crystal & space group & theory & largest long-lived d-shell local moment in the paramagnetic state [Bohr magnetons] & highest instantaneous on-site magnetic moment of the d electrons [Bohr magnetons] \\
\hline
CoZn3Te4 & P-42m & PBEsol+DMFT & 2.793 & 2.844 \\